Calculated properties

With r²SCAN, we obtain for V3MnRu2 (No. 123) an unscreened free-carrier plasma energy ħω_p of 5.03 eV, a lowest principal unscreened plasma frequency of 4.17 eV, a first (lowest) plasmon energy of 10.92 eV, a solar absorptivity of the opaque material of 38 %, a daylight transmittance of a 10 nm film of 14 % and a hyperbolic bandwidth of 0.00 eV.